Computed values

LiLa<sub>2</sub>O<sub>3</sub>H (Immm); HSE06 hybrid DFT; computed direct band gap: 3.974 eV